r2SCAN+rVV10 on rev-vdW-DF2 geometries gives an ordered monolayer of the thiol C6H5F9S (R-SH → RS* + H*, R = 1H,1H,2H,2H-perfluorohexyl, H* on a surface anion) on bare anatase TiO2(101) (remark: not checked against measurements; a small difference, which magnifies errors; at one density or more, protons moved, so the layer isn't quite the equation's product) an energy change per molecule added on taking the packing density from 2.07 to 2.58 per nm² (negative if energy is released) of -1.4 eV and an energy change per molecule added on taking the packing density from 2.58 to 3.45 per nm² (negative if energy is released) of -1.2 eV.

HSE06 + one-dimensional multiphonon theory gives a F–vacancy defect pair (F_O–V_Ga) in monoclinic Ga2O3 (Ga site with 4 O neighbours at a mean 1.84 Å and O site with 3 Ga neighbours at a mean 1.91 Å, magnetic moment 1 μ_B at q = -1 and 0 μ_B at q = -2, metastable configuration at q = -1) (remark: the carrier changes its orbital on the way; the host also self-traps holes; from an extrapolated curve; other routes probably dominate; such values missed their lab check badly, and real capture can be far faster) a σp(T = 300 K) for direct multiphonon capture of a hole at a defect of charge -2 of 3e-15 cm², a σp(T = 150 K) for direct multiphonon capture of a hole at a defect of charge -2 of 5e-15 cm², a σp(T = 450 K) for direct multiphonon capture of a hole at a defect of charge -2 of 2.3e-15 cm², a direct multiphonon hole capture coefficient at 300 K for the defect in charge state -2 of 1.8e-08 cm³/s and a local Arrhenius activation energy of the cross-section for capturing a hole at charge -2, near 300 K of -0.02 eV.

G0W0@ωB97X-D3(BJ)//ωB97X-D3(BJ) predicts that gaseous AlMe(NEt2) (name: (diethylamido)(methyl)aluminium) (remark: not checked against measurements) has an ionization energy of occupied level 1, counted from the highest, degenerate levels grouped of 7.4 eV, an ionization energy of occupied level 2, counted from the highest, degenerate levels grouped of 8.4 eV, an ionization energy of occupied level 3, counted from the highest, degenerate levels grouped of 10.5 eV, an ionization energy of occupied level 4, counted from the highest, degenerate levels grouped of 10.8 eV, an ionization energy of occupied level 5, counted from the highest, degenerate levels grouped of 11.8 eV and an ionization energy of occupied level 6, counted from the highest, degenerate levels grouped of 12.1 eV.

r2SCAN meta-GGA gives Bi segregant at the Σ3 (111)[1-10] STGB in bcc Mo (most stable solute configuration, Γ = 1/0.69 atoms/nm²) a distance from the Bi solute to the nearest Mo atom of 2.87 Å, a Q_Bader(Bi solute) of -0.31 e and a Voronoi volume of the Bi solute of 19.6 Å^3.

HSE06 hybrid DFT gives a Mo–H defect pair (Mo_In–H_i) in cubic In2O3 (In site with 6 O ligands, mean bond length 2.19 Å, net spin moment 1 μB when the charge is +3 and 2 μB when it is +2) (remark: the pair isn't bound at some charges; the host also self-traps holes; such energies were too low in their lab check) a vertical emission energy for radiative hole capture at charge state +2 of 0.97 eV.

r2SCAN ΔSCF on HSE06 geometries predicts that a Si atom (bonded to 1 H at 1.49 Å and 3 O at 1.62 to 1.64 Å; bonded to the added H; 1.5 Å into the amorphous HfO2 from the SiO2/HfO2 interface nearest the channel's upper face) at an O vacancy with added H (charge +1; at the SiO2/HfO2 interface nearest the channel's upper face) in a stack of Si(001) channel with La-doped HfO2/SiO2 as gate dielectric (remark: atoms' shifts narrowly missed their lab check; one small model of the interface; includes a wider rearrangement of the stack; atoms move off their sites; a final state kept from drawing electrons into an empty level; the frozen core made Si's shifts 12% too large in test molecules; includes this model's interface dipole) has a ΔBE(Si 2p) vs. the interior mean of defect-free Si of 2.85 eV.

r2SCAN on HSE06 geometries gives F on O's site next to P on Si's site in HfSiO4 (I41/amd) (charge +1, spin 1/2, about Cs symmetry, nucleus: O with 1 Si at 1.64 Å and 2 Hf at 2.13 to 2.28 Å, 2.78 Å from the atom with the most spin, mean of 2 alike) (remark: this charge is never the stable one; in a test radical the isotropic part was over 25% off the all-electron value) an isotropic ¹⁷O hyperfine constant A_iso of -24.6 MHz and an axial component of the ¹⁷O hyperfine tensor, (A∥ − A_iso)/2 of -8.46 MHz.

r2SCAN meta-GGA predicts that Li substituting for Ta in amorphous Ta50C25N25 (site average) (remark: not checked against measurements; a learned potential made the glass) has an energy of substitution with Li and Ta chemical potentials taken from the bulk elements of 0.63 eV.

r2SCAN meta-GGA gives an O atom (bonded to 1 Ga and 3 Zn; 3.31 Å from the defect) at an O vacancy with one H 2.8 Å away (charge -1; as H on metal; the missing O was bonded to 2 Ga and 1 Zn; the metals nearest to the vacant site are Ga at 1.5 Å, Zn at 1.9 Å, Ga at 2.1 Å, Zn at 3.3 Å and Ga at 3.4 Å) in amorphous Ga-Zn-O with Ga:Zn = 1:1 (remark: such values missed their lab check; a learned potential made the glass; metals trap two of the electrons) a C_Q(¹⁷O) of -3.27 MHz and an electric field gradient asymmetry parameter of 0.65.

harmonic transition-state theory on optB88-vdW//rev-vdW-DF2 predicts that the reaction Ir(EtCp)(CO)2* → Ir(cyclo[C(CHCH3)CHCHCHCH])(CO)2* + H* on Ir(111) precovered with 1.9 (EtCp) per nm² (lateral cell area: 1.61 nm²) (remark: the same calculation in rev-vdW-DF2 missed its lab check on clean surfaces' barriers; may be too fast, as any rise to the separated fragments isn't counted) has a log10 γ (reaction probability per gas-phase collision with the surface, no blocking by the layer, 300 °C) of 0.0.

LAK on r2SCAN geometries gives an O atom (bonded to 1 In, 1 Ga and 2 Zn; 3.05 Å from the defect) at interstitial H (charge -1; as H on metal; nearest metals Ga at 1.6 Å, In at 1.9 Å, Ga at 2.9 Å, In at 3.3 Å and Ga at 3.4 Å) in amorphous InGaZnO_x (In/Ga/Zn molar ratio 2/3/1) (remark: such values missed their lab check; a learned potential made the glass; usually not the lowest form at this charge; includes a lasting rearrangement of the glass) a C_Q(¹⁷O) of -2.50 MHz.

ωB97X-D3(BJ) predicts that the HfCl4···CH3CH(CH3)OH reactant complex on the gas-phase protonolysis pathway to Hf(CH3CH(CH3)O)Cl3 + HCl (2S+1 = 1) has a d(H–Cl) for the bond formed by the reaction of 2.65 Å and a Mayer bond order of the H–Cl bond formed in the reaction of 0.02.

r2SCAN+rVV10 predicts that the Si→Sb substitution at the coincident-site-lattice interface of C54 TiSi2(001) and two-layer graphene (substituting on the most open Si site, one solute atom per 0.59 nm², matched at 1:4 surface cells, rotated by 0.1°, graphene strained by -2.8% and -3.4%, with a the shortest axis and c the longest) (remark: not checked against measurements; an idealized interface, with no sites tried inside the graphene) has an E_seg relative to a substitutional site in bulk TiSi2 (negative if bound) of -1.44 eV.

LAK on r2SCAN geometries gives an O atom (bonded to 2 In and 2 Ga; 3.94 Å from the defect) at an O vacancy (charge +2; the missing O was bonded to 1 In and 2 Ga; nearest metals In at 1.9 Å, Ga at 2.2 Å, Ga at 2.7 Å, Ga at 3.4 Å and Ga at 3.5 Å) in amorphous InGaZnO_x (In/Ga/Zn molar ratio 3/2/1) (remark: such values missed their lab check; a learned potential made the glass; includes a lasting rearrangement of the glass) a C_Q(¹⁷O) of 3.05 MHz.

HSE06 ΔSCF predicts that a Si atom (bonded to 1 H at 1.47 Å, 1 O at 1.66 Å and 2 N at 1.70 to 1.71 Å; 2.1 Å from the defect's centre; 3.5 Å into the amorphous Si2N2O from the interface) at an N vacancy (charge 0; spin moment 1 μB; 2.7 Å into the amorphous Si2N2O from the interface) in a stack of Si2N2O/Si(001) interface (remark: atoms' shifts narrowly missed their lab check; one small model of the interface; the mean of any spin-split line; atoms move off their sites; the frozen core made Si's shifts 12% too large in test molecules) has a Si 2p binding energy shift with respect to the same atom without the defect of 0.03 eV.

harmonic transition-state theory on rev-vdW-DF2 predicts that the decomposition of surface-bound HCHO to surface-bound HCO and H on Rh(111) with 3.0 coadsorbed CH2CHCH2 per nm² (lateral cell area: 1.01 nm²) (remark: this method missed its lab check on clean surfaces' barriers; any barrier to entering the layer is left out) has a log10 γ (reaction probability per gas-phase collision with the surface, no blocking by the layer, 300 °C) of 0.0.

LAK on r2SCAN geometries predicts that a Ga atom (bonded to 4 O; 3.50 Å from the defect) at interstitial H (charge -1; as H on metal; nearest metals Ga at 1.6 Å, Ga at 2.7 Å, Ga at 2.9 Å, Zn at 3.2 Å and Zn at 3.4 Å) in amorphous InGaZnO_x (In/Ga/Zn molar ratio 1/2/1) (remark: such values missed their lab check; a learned potential made the glass; usually not the lowest form at this charge) has a nuclear quadrupole coupling constant C_Q of ⁷¹Ga of 14.8 MHz.

DFT (PBEsol) gives the band of the rock of CH3 bonded to C (mixed with the rock of CH2 bonded to two C; rock of CH2 bonded to C and Si; one mode per cell) at the reacting site after the step Si-H* + Si(nPr)(OMe)3 → Si-Si(nPr)(OMe)2* + MeOH on Si(100)-(2×1):H with one H bonded to each Si of every dimer (A_cell = 1.2 nm²) (remark: the product may have lower forms) a ν̃_harm of 762 cm^-1.

r2SCAN+rVV10 gives the W(110)/wz-AlN(0001)/W(110) heterostructure under short-circuit conditions (8 cation planes thick, bcc W strained to fit the film, abrupt single-domain model, polarized from bottom to top, with one N vacancy in the layer of cation plane 5 from the bottom, one per 42 Å², neutral cell, planes counted from the interface that the polarization points away from) (remark: not checked against measurements) a layer-resolved defect-induced band shift vs. EF (cation layer 7) of -0.70 eV and a layer-resolved defect-induced band shift vs. EF (cation layer 8) of -0.19 eV.

rev-vdW-DF2 gives the reaction cyclo[CCCH2CHCHCHCHCH]* → cyclo[CCCH2CCHCHCHCH]* + H* on Al/Cu-terminated θ-CuAl2(101) a TS C···H distance (bond cleavage) of 1.74 Å, a magnitude of the imaginary vibrational wavenumber at the saddle point, slab kept rigid of 1118 cm^-1, a net Bader charge on the adsorbate in the activated complex of -2.11 e and a ΔE_ZPE‡ for the forward reaction of -0.21 eV.

DFT (PBEsol) predicts that the band of the Si-O stretch of OH bonded to Si (one mode per cell) at the reacting site after the step O-H* + SiMe3Cl → O-SiMe2Cl* + CH4 on amorphous SiO2 with 4.1 OH/nm² (A_cell = 1.5 nm²) (remark: not checked against measurements; one small patch, and a learned potential made the glass; the product may have lower forms; less sure, as it couples to atoms that were held; rough, from few k-points) has an absolute IR intensity A per cell (E ∥ surface, both directions summed) of 310 km/mol.

PBEsol on HSE06 geometries gives Zr on Y's site next to Zr on Y's site in cubic Y2O3 (Ia-3) (charge -1, spin 1/2, on the Y site with 6 O at a mean 2.28 Å and the Y site with 6 O at a mean 2.28 Å, about C1 symmetry, nucleus: Zr with 6 O at 2.16 to 2.26 Å, part of the defect and with the most spin) (remark: hardly checked against measurements for such a metal; much of the isotropic part may be the PAW potential's error; the isotropic part is numerically unsure by about 3 MHz; the orbital term is left out, and may be large; the isotropic part lacks core polarization) an isotropic ⁹¹Zr HFCC of -78.3 MHz.

rev-vdW-DF2//r2SCAN+rVV10 predicts that the etch reaction NiF2(s) + PMe3(g) → NiF2(PMe3)(g) of NiF2 bulk phase (P42/mnm) (remark: only r2SCAN+rVV10 has a lab check's verdict; a structure isn't fully relaxed; another spin state is close in energy) has an energy change of the overall reaction per etched atom of 0.64 eV.

r2SCAN with HSE06 band edges gives Li-site Rh (Rh_Li) in LiNbO3-type LiTaO3 (remark: less sure for a partly filled d or f shell; the host's gap is unsure) a transition level (+4/+3) above Ev of 1.19 eV, a transition level (+4/+3) below Ec of 4.25 eV, a triple donor level (+3/+2) above Ev of 1.58 eV, a triple donor level (+3/+2) below Ec of 3.86 eV, a transition level (+2/0) above Ev of 3.77 eV and a transition level (+2/0) below Ec of 1.67 eV.